Within DFT-PBEsol, ScGaAl2N4 (space group Pm) (+4.5% biaxial strain in the (010) plane, other dimensions held) is found to have a calculated direct band gap of 2.647 eV.
Within DFT (LDA), Pb2ZrSnO6 (space group R3m) is found to have a calculated direct band gap of 2.813 eV.
A 2D sheet of HfSSe was studied in TPSS, where its calculated direct band gap equals 0.804 eV.
Within GW (G0W0@PBE), InAlSeTe (space group P3m1) is found to have a calculated direct band gap of 1.115 eV.
Within HSE06@PBE, wurtzite BeTe (space group P63mc) (-2.25% biaxial strain in the (0001) plane, other dimensions held) is found to have a calculated direct band gap of 3.845 eV. Measurements on unstrained BeTe (F-43m) find a smallest direct gap of 4.1 eV (298 K).
B2PN (space group P-4m2, No. 115) (-0.8% equibiaxial strain in (001)) was studied in hybrid DFT (HSE06), where its calculated direct band gap equals 1.394 eV.
beta-Ge3N4 (space group P6_3/m, No. 176) (uniaxial ε_[1-100] = +2.25%, ε⊥ = 0) was studied in B3LYP, where its calculated direct band gap equals 3.725 eV.
Within HSE06@PBE, Be2Zn2STe3 (space group Cm) (+3% biaxial strain in the (001) plane, other dimensions held) is found to have a calculated direct band gap of 1.998 eV.
Within PBE0@PBE, anti-Ruddlesden-Popper Ca4Sb2O (space group I4/mmm, No. 139) (-1% equibiaxial strain in (001)) is found to have a calculated direct band gap of 2.649 eV.
ordered Hf0.5Zr0.5O2 (space group P2_1, No. 4) (+2.4% biaxial strain parallel to (001), zero out-of-plane strain) was studied in HSE06@PBE, where its calculated direct band gap equals 6.151 eV.
Within PBE+D3(BJ), Mo2SSe2Te (space group P3m1, No. 156) (+1.5% biaxial strain parallel to (0001), zero out-of-plane strain) is found to have a calculated direct band gap of 1.304 eV.
Within GW (G0W0@PBE), TiSnS4 (space group P-3m1, No. 164) (+2.4% equibiaxial strain in (0001)) is found to have a calculated direct band gap of 1.345 eV.